crystal	space group	theory	result
IrGa$_{6}$TeSe	P$\bar{6}$, hexagonal	DFT (PBEsol)	V/N 19.6 Å³ per atom
Al$_{3}$Ga$_{3}$TlSb$_{7}$	R3m, rhombohedral	vdW-DF2	calculated band gap 0.00 eV
Lu2TaNbO8	P-1	MACE-MPA-0 (machine-learned potential)	V/N 12.1 Å³ per atom
Ir$_{2}$PdTa$_{3}$	P4/mmm, tetragonal	rVV10	D(E) averaged from about 0.2 eV below to about 0.2 eV above E$_{F}$ 0.740 states/eV per atom